Simulation summary

With DFT-PBEsol, we obtain for Pt_Ir (site 1 of 3) in MgSc6Ir5 in C2/m, monoclinic (1 in 10) a DOS near E_F (about ±0.4 eV) of 0.385 states/eV per atom.

Calculations on SrZnSi in P63/mmc with DFT-r2SCAN yield a DOS near E_F (about ±0.2 eV) of 0.176 states/eV per atom.

With DSH, we obtain for Ba2AgO6I in R-3, rhombohedral a calculated widest gap in the density of states around E_F of 3.169 eV and a calculated energy separation between the highest filled and lowest empty states of 3.169 eV.

Calculations on RuO2 in P4_2/mnm, tetragonal with PBEsol+DMFT yield a largest long-lived d-shell local moment in the paramagnetic state of 0.669 μ_B and a maximum instantaneous local moment of a d shell of 1.668 μ_B.

Calculations on Cu_Zn (3-fold site) in MgZn2WO6 in R3, rhombohedral (1 in 8) with AM05 (remark: doubtful: it includes the strain energy of another functional's geometry) yield a substitution energy of 2.73 eV.

With DFT-PBEsol, we obtain for CaCuO2(110) surface in Cmmm, orthorhombic (13.5 Å film) a γ_surf of 1.19 J/m2.

With PET-OMat-S (machine-learned potential), we obtain for Cu_Rh in A15 Nb3Rh (1 in 8) a substitution energy of 1.67 eV.

Calculations on Ti4Ir4Si3Ge in Pm, monoclinic with DFT-r2SCAN yield a volume of 14.7 Å3/atom.

Calculations on Mg_Zn^0 (site 3 of 3) in MgZnSe2 in Cm, monoclinic (24-atom cell, from the pure elements) with DFT-PBEsol (remark: doubtful: it relaxed to a cell whose proportions differ from the given one's by over 8%) yield a formation enthalpy of -1.06 eV.

With DFT-PBEsol, we obtain for C_N in LaZrNO2 in Pnma, orthorhombic (1 in 8) a substitution energy of 4.17 eV.

Calculations on BaPdZn2(11-20) surface in R3m, rhombohedral (6.6 Å film) with rev-vdW-DF2 (remark: doubtful: it includes the strain energy of another functional's geometry) yield a γ_surf of 0.76 J/m2.

With HSE06+D3, we obtain for an isolated sheet of YFBr2 in Immm, orthorhombic (4 layers) a calculated band-gap energy of 4.94 eV.

With DFT-PBEsol, we obtain for SrPb4S5 in Immm a volume of 25.9 Å3/atom.

Calculations on V_N^0 (site 2 of 2) in ScTi5N6 in C2/m, monoclinic (36-atom cell, from the pure elements) with DFT-PBEsol yield a formation enthalpy of 2.96 eV.

With r²SCAN+SOC, we obtain for Se_Te in Pd2BiTe3 in P-3m1, trigonal (1 in 18) a DOS near E_F (about ±0.4 eV) of 0.448 states/eV per atom.

Calculations on MnAlTe4 in P2/m, monoclinic with rev-vdW-DF2 yield a magnetization M of 0.44 Bohr magnetons per atom.